Computed values

Task: estimate the r2SCAN+rVV10 result for the etch step (*Si)SiF3 + HF(g) → *SiH + SiF4(g) (HF breaking the last Si-Si back bond; once the site has reacted with 2 F2) on (2×1) Si(100) with F on every dimer atom, one each (periodic surface cell, 1.18 nm² in area).
Answer: zero-point correction to the activation barrier from the adsorbed state -0.10 eV, ΔZPE of the transition state relative to the separated reactants -0.04 eV, ZPE correction to the adsorption energy before reaction 0.07 eV and zero-point energy correction to the reaction energy, from separated reactants to separated products 0.01 eV

Task: estimate the r2SCAN+rVV10 result for a freestanding HfO2 membrane with (112) faces and 3 cation layers, derived from the tetragonal P42/nmc polymorph (indices based on a 3.6 × 3.6 × 5.2 Å unit cell, bare surfaces, symmetry preserved) (remark: not checked against measurements).
Answer: energy of the parent bulk crystal relative to the bulk monoclinic (P21/c) phase 127.8 meV per cation

Q: What does r2SCAN give for oxygen-vacancy–fluorine complex near the interface of an amorphous HfO2 film on amorphous InGaZn4O7 (6.7 Å deep in a-InGaZn4O7, measured from interface 1) (remark: one site in one model; a lower structure may be missing; not checked against measurements)?
A: The binding energy Eb referenced to an isolated F atom, positive for a bound state, for the Fermi level at the valence band maximum of amorphous InGaZn4O7 is 3.06 eV, the binding energy Eb referenced to an isolated F atom, positive for a bound state, for the Fermi level at the middle of the amorphous InGaZn4O7 band gap is 3.72 eV and the binding energy of F relative to a free F atom (positive if bound), Fermi level at the CBM of amorphous InGaZn4O7 is 4.38 eV.

Task: estimate the r2SCAN molecular dynamics result for the recoil ejection of Si from the surface of bare p(2×2)-reconstructed Si0.5Ge0.5(100) surface with buckled dimers (kick 50° from the outward normal at a random open azimuth to the Si atom, which has 3 Si-Ge bonds to the surface and lies 0.88 Å below the highest atom, 1.22 nm² cell at 0 K, one trajectory after a recoil of 7.029 eV).
Answer: vertical rise Δz of Si at 12.16 fs 0.54 Å, vertical rise Δz of Si at 22.95 fs 1.03 Å, vertical rise Δz of Si at 34.53 fs 1.55 Å, vertical rise Δz of Si at 47.98 fs 2.06 Å, vertical rise Δz of Si at 64.67 fs 2.54 Å and vertical rise Δz of Si at 87.41 fs 3.03 Å

Q: What does transition-state theory on ωB97M-V//PBE0-D3(BJ) give for the gas-phase reaction In(OiPr)3 → In(OH)(OiPr)2 + propene (remark: not checked against measurements)?
A: The decadic logarithm of k∞ in s⁻¹ at a temperature of 200 °C is -13.7, the decadic logarithm of k∞ in s⁻¹ at a temperature of 300 °C is -8.7 and the decadic logarithm of k∞ in s⁻¹ at a temperature of 400 °C is -5.2.

Q: What does r2SCAN give for a-In-Zn-O (In:Zn = 1:3) containing an F_i defect (averaged over sites, Fermi level at EC, chemical potential from ½F2) (remark: a learned potential made the glass; not checked against measurements)?
A: The ΔEf (charge -1) is -2.78 eV.

Task: estimate the PBEsol result for Mn on Nb's site at the 1/2⟨111⟩ edge dislocation in cubic niobium (Im-3m, #229) (slip vector 1/2⟨111⟩ on (110), line sense along ⟨112⟩, one defect per 8.0 Å of dislocation length).
Answer: nearest-neighbor distance of Mn at the dislocation core 2.38 Å, Löwdin charge on Mn at the dislocation core 0.33 e, distance from the dislocation core center to the most stable site 2.1 Å and excess Voronoi volume of its most stable site in the clean dislocation core -3.1 %

Q: What does CCSD(T)//ωB97X-D3(BJ) give for the gas-phase dissociative electron attachment e⁻ + CH3Br → CH3 + Br⁻ (remark: not checked against measurements)?
A: The thermodynamic threshold energy at 0 K is -0.36 eV.

Q: What does harmonic transition-state theory on r2SCAN+rVV10//rev-vdW-DF2 give for CH2C(C)OH* dissociation to CHC(C)OH* + H* at the (211) surface of iridium (remark: the same calculation in rev-vdW-DF2 missed its lab check on barriers)?
A: The log₁₀ of the forward rate constant kf (s⁻¹) at 200 °C is 13.0, the log₁₀ of the forward rate constant kf (s⁻¹) at 300 °C is 13.1, the log₁₀ of the forward rate constant kf (s⁻¹) at 400 °C is 13.1 and the lg(k_rev/s⁻¹) at 300 °C, site-normalised, unit coverages is 4.4.

Q: What does rev-vdW-DF2 give for I loss from SiHI2* to give SiHI* and I* on the Si-terminated (210) facet of TiSi (axis convention b < c < a) (remark: not checked against measurements; a bond is so stretched that an adsorbate may be little more than its pieces)?
A: The energy of reaction with all species adsorbed separately is -0.09 eV.

Q: What does r2SCAN with semicore states give for an In atom (bonded to 5 O at 2.10 to 2.26 Å) in amorphous phase of In-Ga-Zn-O with 2:2:1 cation stoichiometry (defect-free quenched configuration #8) (remark: such values missed their lab check, which had only other elements; a learned potential made the glass)?
A: The ¹¹⁵In NQCC (C_Q) is 219 MHz.

Task: estimate the transition-state theory on optB88-vdW//r2SCAN+rVV10 (no better than guessing on published processes) result for the initial uptake of bis(ethylcyclopentadienyl)ruthenium after the inhibitor trimethoxy(propyl)silane (100 Pa; a full layer wherever it stays) on amorphous WO3 with 4.1 OH per nm² (a model of tungsten's native oxide) versus methylated amorphous SiO2 (a model of SiOCH), with 2.8 Si-CH3 and 1.4 OH per nm² (precursor at 10 Pa) (remark: r2SCAN+rVV10 missed its lab check on sticking probabilities; first steps on ideal surfaces, not a film's selectivity; one patch of a glass that a learned potential made; the limits are for a further step that takes 1 s or no time; the slab may have a lower form; this approach missed its lab check on selectivity; uptake on SiOCH may be too high; uptake on oxidised W is rough).
Answer: lower bound on log₁₀(r_W,ox/r_SiOCH) for oxidized W at 150 °C -15.3 and upper end of the estimated range of log10 of the oxidized W to SiOCH uptake rate ratio at 150 °C -11.6

Task: estimate the ωB97M-V//ωB97X-D3(BJ) result for the gas-phase dissociation Si(NMe2)(OMe)2⁻ → Si(OMe)2 + NMe2⁻ (remark: not checked against measurements).
Answer: D(0 K) 2.68 eV

Q: What does HSE06 give for a Ru vacancy in a stack of amorphous HfO2 between Ru(0001) electrodes (site in the electrode's interface layer (interface 1), CN(Hf) = 1, CN(Ru) = 9, 10.5×10¹³ cm⁻²) (remark: one site in one model; run without spin; a hybrid's energy for a metal is a doubtful reference; not checked against measurements)?
A: The formation energy at the electrode's Fermi level (against hcp Ru) is 1.80 eV.

Q: What does r2SCAN+rVV10 give for antipolar orthorhombic (Pbca) Hf0.5Zr0.5O2 with Ca on 3.12% of the cation sites and compensating vacancies on 1.56% of the O sites (clamped to the polar phase's (001) plane at -3% biaxial strain, in its own lowest orientation, one quasi-random Zr16Hf15CaO63 cell)?
A: The average Bader charge of Ca is 1.58 e, the average Bader charge of Hf is 2.72 e, the average Bader charge of Zr is 2.68 e and the average Bader charge of O is -1.35 e.

Task: estimate the rev-vdW-DF2 result for gaseous Y(C5Me5)2(allyl) (from the crystal with space group P21/c, 4 formula units per primitive cell).
Answer: total dipole moment μ_tot 1.56 D and mean distance between bonded yttrium and carbon atoms 2.645 Å

Q: What does ωB97M-V//ωB97X-D3(BJ) give for gaseous Mn(OAc)2⁻ (septet, anion of: bis(acetato)manganese) (remark: a ground state's spin is unsure)?
A: The electronic energy of the quintet state with respect to the septet state is -0.11 eV.

Task: estimate the HISS result for V_O near the a-HfO2/1L-WSe2 interface (site in the amorphous HfO2 film, 4.2 Å off interface 2, CN = 3 (Hf)) (remark: one site in one model; one charge is only metastable; a nearby site is lower; a lower state of another sort isn't counted; a lower structure may be missing; the same calculation in HSE06 missed its lab check).
Answer: +2/+1 transition energy above the valence-band top of single-layer WSe2 2.25 eV

Q: What does PW6B95-D3(BJ)//ωB97X-D3(BJ) give for the reactant complex of the gas-phase reaction Al(CH3CH(CH3)O)(CH3)2 + Si(OH)(OSiH3)3 → Al(OSi(OSiH3)3)(CH3)2 + CH3CH(CH3)OH (singlet; second reactant: a molecular model of a lone silanol; surface modeled: silica) (remark: not checked against measurements)?
A: The enthalpy relative to the separated reactants at 298 K is -100.0 kJ/mol.

Q: What does PBEsol give for Gd–Ti co-doped polar o-phase Hf0.5Zr0.5O2 (Pca2_1) with Gd on 12.5% and Ti on 6.25% of cation sites, compensated by vacancies on 3.12% of O sites (relaxed lattice parameters and positions (zero stress), one Hf13Zr13Gd4Ti2O62 SQS, no configurational averaging) (remark: the polar phase is strongly distorted)?
A: The one third of the trace of the static dielectric tensor at fixed strain is 26.2, the static k value along the long a-axis at fixed strain is 22.5, the clamped static relative permittivity along b is 27.6 and the static dielectric constant along the polar c axis at fixed strain is 28.5.

Q: What does PBEsol on r2SCAN geometries give for Co on W's site at the top of the slip by 1/2[11-1] on (112) in cubic tungsten (Im-3m, #229) (remark: not checked against measurements; the reference site may not be converged; this method finds another magnetic state)?
A: The segregation energy at the site closest to the fault plane (negative = bound) is -1.014 eV.

Q: What does PBEsol give for a free-standing 1.39 nm thick (0001) film of Co (P63/mmc) (7 atomic layers) (remark: this method missed its lab check on elements' work functions)?
A: The Φ is 5.11 eV.

Q: What does rev-vdW-DF2//r2SCAN+rVV10 give for the reaction HfCl4 → HfCl3* + Cl* on clean (110) surface of NiAl (0.92 nm² of surface per supercell) (remark: not checked against measurements)?
A: The reaction energy before product desorption, relative to the separated reactants is -1.00 eV.

Q: What does transition-state theory on r2SCAN+rVV10 give for HfI4 adsorbed on a full inhibitor layer of butanethiol (bound by BuSH → C4H9S* + ½ H2; 6.1 per nm²) on bare Cu(111) surface (A = 1.48 nm², P = 10 Pa) (remark: not checked against measurements; with estimated vibrations)?
A: The log10 of the fractional coverage of physisorbed or chemisorbed intact molecules in equilibrium with the gas at 250 °C, not counting reactions is -11.2.